{"formula": "methylated amorphous SiO2 with 2.8 × 10¹⁴ Si-CH3/cm² and 1.4 × 10¹⁴ OH/cm² (SiOCH model)", "case": "reaction O-H* + Ir(MeCp)(chd) → O-Ir(MeCp)(chd·H)* (Ir(MeCp)(chd) = (1,3-cyclohexadiene)(methylcyclopentadienyl)iridium) at a full inhibitor layer of (dimethylamino)trimethylsilane (bound by SiMe3(NMe2) + H* → SiC3H9* + C2H7N; 0.7 per nm²), 1.45 nm² supercell", "xc": "r²SCAN+rVV10", "remark": "one patch of a glass that a learned potential made; the slab may have a lower form", "partial charge of the reacting O atom at the transition state from Bader analysis [e]": -1.58, "partial charge of the reacting H atom at the transition state from Bader analysis [e]": 0.13, "partial charge of the reacting Ir atom at the transition state from Bader analysis [e]": 0.74, "partial charge of the reacting C atom at the transition state from Bader analysis [e]": -0.05}
{"formula": "hydroxylated monoclinic HfO2(-111) surface with 2.3 terminal and 2.3 bridging OH groups per nm²", "case": "reaction O-H* + HfCl4 → O-HfCl3* + HCl at a full inhibitor layer of (dimethylamino)trimethylsilane (bound by SiMe3(NMe2) + H* → SiC3H9* + C2H7N; 3.1 per nm²), 1.31 nm² supercell", "xc": "r²SCAN+rVV10", "remark": "an unconfirmed saddle", "partial charge of the reacting O atom at the transition state from Bader analysis [e]": -1.28, "partial charge of the reacting H atom at the transition state from Bader analysis [e]": 0.33, "partial charge of the reacting Hf atom at the transition state from Bader analysis [e]": 2.46, "partial charge of the reacting Cl atom at the transition state from Bader analysis [e]": -0.33}
{"formula": "amorphous Al2O3 with 7.2 OH per 100 Å² of surface", "case": "reaction O-H* + WOCl4 → O-WOCl3* + HCl at a full inhibitor layer of (dimethylamino)trimethylsilane (bound by SiMe3(NMe2) + H* → SiC3H9* + C2H7N; 2.7 per nm²), 1.11 nm² supercell", "xc": "r²SCAN+rVV10", "remark": "one patch of a glass that a learned potential made; the slab has a lower form", "partial charge of the reacting O atom at the transition state from Bader analysis [e]": -1.27, "partial charge of the reacting H atom at the transition state from Bader analysis [e]": 0.45, "partial charge of the reacting W atom at the transition state from Bader analysis [e]": 2.72, "partial charge of the reacting Cl atom at the transition state from Bader analysis [e]": -0.51}